With r²SCAN, with independent particles, we obtain for RuSbO4 [I41md] (gap: own) a layer thickness d (OD = 3, λ = 193 nm) of 84 nm, a real part of the film's complex refractive index at 193 nm of 2.46 and an optical constant k of the film at 193 nm of 1.23.
With r²SCAN, we obtain for Hf3ZnO [Cmcm] a shear modulus of 89 GPa and a Young's modulus of elasticity of 226 GPa.
Calculations on SnGa4Sb2Se [I-4] with r²SCAN yield a cell volume per atom of 27.9 Å^3/atom.
Calculations on AlGa3N4 [Pm] with G0W0 with the Wannier-Mott model (from r²SCAN) yield a lowest direct excitonic transition energy from G₀W₀ and the Bethe–Salpeter equation of 4.03 eV.
With AMSET without the carriers' screening of phonons (r²SCAN's bands fitted to HSE06's, with spin-orbit coupling), we obtain for Cu2ZnSiSe2S2 [Pc] (temperature: 600, bands: hse06, carriers: holes, doping: 19) a μp at 600 K from AMSET of 12 cm² V⁻¹ s⁻¹, an AMSET-calculated p-type mobility at 600 K along the axis with the second-highest mobility of 11 cm² V⁻¹ s⁻¹, a polar optical phonon (POP) fraction of intrinsic hole scattering at 600 K of 97 %, a polar optical phonon scattering rate of holes in the pure crystal at 600 K of 122.0 per ps, a hole drift mobility μ computed using AMSET at a carrier density of 10¹⁹ cm⁻³ and 600 K of 9 cm² V⁻¹ s⁻¹ and a σ (p = 10¹⁹ cm⁻³, 600 K, AMSET) of 15 S/cm.
When GaAs (F-43m) is measured, the electron mass is 0.066 m_e (cubic (Td), single crystal). Calculations on zinc-blende GaAs [F-43m] with r²SCAN+rVV10, without spin-orbit coupling, over all directions yield a CBM effective mass of 0.06 mₑ.
Calculations on Al12V [Im-3] with r²SCAN yield a shear modulus of 52 GPa and a Young's modulus of elasticity of 132 GPa.
With r²SCAN+U, we obtain for VNbO4 [P21/c] a max. atomic moment of 1.46 μ_B and a saturation magnetization of 0.00 T.